Computed values

Task: estimate the DFT (PBEsol) result for InNbO4 (Cmmm, no. 65).
Answer: directionally averaged hole effective mass (harmonic mean) 1.916 m_e

Task: estimate the DFT (PBE) result for WMoO6 (P21, no. 4) (+1% biaxial strain in the (001) plane) (remark: doubtful).
Answer: directionally averaged hole effective mass (harmonic mean) 1.922 m_e

Task: estimate the DFT (PBEsol) result for ScInAlN3 (P-3m1, no. 164) (P-3m1 order with 17% unlike pairs).
Answer: directionally averaged hole effective mass (harmonic mean) 0.597 m_e, arithmetic mean of the Voigt and Reuss shear moduli 134.4 GPa, isotropic Young's modulus in the Voigt–Reuss–Hill (VRH) scheme 333.1 GPa, single-crystal elastic constant C11 407.9 GPa, single-crystal elastic constant C12 130.3 GPa and single-crystal elastic constant C13 97.19 GPa

Q: What does LAK give for KScTi2O6 (Amm2, no. 38)?
A: The directionally averaged hole effective mass (harmonic mean) is 1.649 m_e.

Task: estimate the DFT (r2SCAN) result for huanzalaite (MgWO4) (-2% biaxial strain in the (010) plane) (remark: doubtful).
Answer: directionally averaged hole effective mass (harmonic mean) 1.562 m_e

Task: estimate the DFT (PBEsol) result for Ga3AlAs4 (Pmm2, no. 25) (+2% biaxial strain in the (100) plane, other dimensions held).
Answer: directionally averaged hole effective mass (harmonic mean) 0.072 m_e, total energy per atom referenced to zero strain 8.943 meV atom⁻¹ and mean in-plane normal stress in the tension-positive convention 3.146 GPa

Task: estimate the DFT (LDA) result for InGa4P5 (R3m, no. 160).
Answer: directionally averaged hole effective mass (harmonic mean) 0.251 m_e

Q: What does PBE+D3 give for MgZnTe2 (P3m1, no. 156)?
A: The directionally averaged hole effective mass (harmonic mean) is 0.309 m_e.

Q: What does PBE+D3(BJ) give for NaCl-type NaBr?
A: The directionally averaged hole effective mass (harmonic mean) is 0.969 m_e.

Task: estimate the GLLB-SC result for InGaN2 (P3m1, no. 156) (-0.5% uniaxial strain along [0001]).
Answer: directionally averaged hole effective mass (harmonic mean) 0.259 m_e

Task: estimate the DFT (PBEsol) result for Hf2TiGeO8 (P2, no. 3) (-1.5% uniaxial strain along [001]) (remark: doubtful).
Answer: directionally averaged hole effective mass (harmonic mean) 2.390 m_e

Q: What does DFT (PBEsol) give for Sc3InAlN5 (Cm, no. 8) (+3.6% biaxial strain in the (100) plane)?
A: The directionally averaged hole effective mass (harmonic mean) is 0.531 m_e.

Q: What does DFT (LDA) give for Na3LiS4 (P-3m1, no. 164) (-1.2% biaxial strain in the (0001) plane)?
A: The directionally averaged hole effective mass (harmonic mean) is 1.243 m_e.

Task: estimate the DFT (PBEsol) result for In3Br2I (P-6m2, no. 187).
Answer: directionally averaged hole effective mass (harmonic mean) 0.172 m_e, arithmetic mean of the Voigt and Reuss shear moduli 4.64 GPa, isotropic Young's modulus in the Voigt–Reuss–Hill (VRH) scheme 12.86 GPa, single-crystal elastic constant C11 18.88 GPa and single-crystal elastic constant C12 15.46 GPa

Task: estimate the PBE+D3 result for MgZn4S5 (R3m, no. 160) (+1.5% biaxial strain in the (0001) plane).
Answer: directionally averaged hole effective mass (harmonic mean) 0.489 m_e

Q: What does GFN1-xTB (tight binding) give for a 2D sheet of MoW3S2Se6?
A: The directionally averaged hole effective mass (harmonic mean) is 0.855 m_e.

Q: What does DFT (r2SCAN) give for Pb2HfTiO6 (P4mm, no. 99)?
A: The directionally averaged hole effective mass (harmonic mean) is 0.560 m_e, the arithmetic mean of the Voigt and Reuss shear moduli is 50.85 GPa, the isotropic Young's modulus in the Voigt–Reuss–Hill (VRH) scheme is 133.8 GPa, the single-crystal elastic constant C11 is 268.2 GPa and the single-crystal elastic constant C12 is 82.19 GPa.

Q: What does DFT (PBEsol) give for norsethite BaMgC2O6 (R-3c, no. 167)?
A: The directionally averaged hole effective mass (harmonic mean) is 4.606 m_e.

Q: What does DFT (PBEsol) give for SnGe4Si (C2) (+1.8% shear strain between [100] and [010]) (remark: doubtful: the gap is so narrow that the bands may be inverted)?
A: The directionally averaged hole effective mass (harmonic mean) is 0.253 m_e.

Task: estimate the GLLB-SC result for α-BeCl2 (Ibam) (+1% biaxial strain in the (100) plane).
Answer: directionally averaged hole effective mass (harmonic mean) 3.091 m_e

Q: What does DFT (PBEsol) give for YLuSi2O7 (C2, no. 5) (+0.8% uniaxial strain along [001])?
A: The directionally averaged hole effective mass (harmonic mean) is 2.691 m_e, the total energy per atom referenced to zero strain is 0.275 meV atom⁻¹ and the uniaxial stress (+ tensile, − compressive) is 1.014 GPa.

Task: estimate the DFT (r2SCAN) result for stishovite (SiO2) (P42/mnm).
Answer: directionally averaged hole effective mass (harmonic mean) 1.225 m_e

Task: estimate the DFT (PBEsol) result for SnGeSiO6 (P2, no. 3) (remark: doubtful).
Answer: directionally averaged hole effective mass (harmonic mean) 2.683 m_e

Q: What does r2SCAN+D3(BJ)-ATM give for La2YAl3O9 (P-3m1, no. 164) (-0.8% uniaxial strain along [11-20]) (remark: doubtful)?
A: The directionally averaged hole effective mass (harmonic mean) is 0.875 m_e.